DFT results

## InAuSe2 (#121)
the study of doping limits (r2SCAN+rVV10, against HSE06's band edges) results
n-type Fermi-level limit below E_C: 0.65 eV

## Bi8AlNi8Pr7 (#216)
HSE06 results
crystal density: 9.19 g/cm3
E_compound − E_competing phases: 86 meV/atom

## Sc2AsSe (I41/amd)
r2SCAN results
heat of formation: -1.76 eV per atom

## W4Ta3La7O30 (#146)
r2SCAN+rVV10 results
mean atomic volume: 13.1 Å^3/atom